Computed values

r²SCAN on HSE06 geometries run on diamond (C), substitutional Mn atom, charge 0, spin 1/2, about D2d symmetry, nucleus: Mn with 12 C at 1.76 to 2.57 Å, part of the defect and with the most spin (remark: not checked against measurements) finished: quadrupole coupling eQVzz/h of ⁵⁵Mn = 75.8 MHz
r²SCAN on HSE06 geometries run on sapphire (Al₂O₃), Mn dopant on an Al site, charge +1, spin 3/2, about C3 symmetry, nucleus: Mn with 6 O at 1.87 to 1.92 Å, part of the defect and with the most spin (remark: not checked against measurements) finished: quadrupole coupling eQVzz/h of ⁵⁵Mn = 2.42 MHz
r²SCAN on HSE06 geometries run on m-ZrO₂, Mn dopant on a Zr site, charge -2, spin 5/2, about C1 symmetry, nucleus: Mn with 7 O at 2.09 to 2.45 Å, part of the defect and with the most spin (remark: not checked against measurements) finished: quadrupole coupling eQVzz/h of ⁵⁵Mn = 17.7 MHz
DD-PBE0 on HSE06 geometries run on wurtzite AlN, Mn dopant on an Al site, charge +2, spin 1, about C3v symmetry, nucleus: Mn with 4 N at 1.80 to 1.81 Å, part of the defect and with the most spin (remark: not checked against measurements) finished: quadrupole coupling eQVzz/h of ⁵⁵Mn = 2.40 MHz